Computed values

At the r2SCAN+rVV10 shifted to the HSE06 gap level, Rb₂Li₂PuSe₄ in C2/m shows a long-wavelength index of refraction of 2.32, a high-frequency relative permittivity of 5.37, a real part of the complex refractive index at 589 nm of 2.58, an optical birefringence (λ → ∞) of 0.263, an optical anisotropy Δn (589 nm) of 0.315 and a direct absorption onset at α = 1 μm⁻¹ of 1.65 eV.
According to r2SCAN shifted to the HSE06 gap+SOC, freieslebenite (AgPbSbS₃) has a long-wavelength index of refraction of 3.43, a high-frequency relative permittivity of 11.8, a real part of the complex refractive index at 589 nm of 4.06, an optical birefringence (λ → ∞) of 0.147, an optical anisotropy Δn (589 nm) of 0.422 and a direct absorption onset at α = 1 μm⁻¹ of 1.25 eV.
At the r2SCAN+rVV10 shifted to the HSE06 gap level, BaCuBSe₃ in C2/m shows a long-wavelength index of refraction of 2.53, a high-frequency relative permittivity of 6.42, a real part of the complex refractive index at 589 nm of 2.71, an optical birefringence (λ → ∞) of 0.393, an optical anisotropy Δn (589 nm) of 0.429 and a direct absorption onset at α = 1 μm⁻¹ of 1.61 eV.
According to r2SCAN shifted to the HSE06 gap, LaMgON in Pmc21 has a long-wavelength index of refraction of 2.22, a high-frequency relative permittivity of 4.91, a real part of the complex refractive index at 589 nm of 2.37, an optical birefringence (λ → ∞) of 0.057, an optical anisotropy Δn (589 nm) of 0.084 and a direct absorption onset at α = 1 μm⁻¹ of 2.34 eV.
According to r2SCAN shifted to the HSE06 gap+SOC, Pb4SBr6 in Cm has a long-wavelength index of refraction of 2.50, a high-frequency relative permittivity of 6.26, a real part of the complex refractive index at 589 nm of 2.73, an optical birefringence (λ → ∞) of 0.082, an optical anisotropy Δn (589 nm) of 0.100 and a direct absorption onset at α = 1 μm⁻¹ of 2.62 eV.
At the r2SCAN+rVV10 shifted to the HSE06 gap level, CsCuTe in C2/m shows a long-wavelength index of refraction of 2.36, a high-frequency relative permittivity of 5.58, a real part of the complex refractive index at 589 nm of 2.62, an optical birefringence (λ → ∞) of 0.410, an optical anisotropy Δn (589 nm) of 0.636 and a direct absorption onset at α = 1 μm⁻¹ of 2.24 eV.
According to r2SCAN shifted to the HSE06 gap, SrPtP₂O₇ in Imma has a long-wavelength index of refraction of 1.81, a high-frequency relative permittivity of 3.27, a real part of the complex refractive index at 589 nm of 1.85, an optical birefringence (λ → ∞) of 0.124, an optical anisotropy Δn (589 nm) of 0.167 and a direct absorption onset at α = 1 μm⁻¹ of 4.40 eV.
At the r2SCAN+U shifted to the HSE06 gap level, Na2CuNiF6 in P21/c shows a long-wavelength index of refraction of 1.47, a high-frequency relative permittivity of 2.16, a real part of the complex refractive index at 589 nm of 1.48, an optical birefringence (λ → ∞) of 0.046, an optical anisotropy Δn (589 nm) of 0.052 and an Abbe number Vd of 55.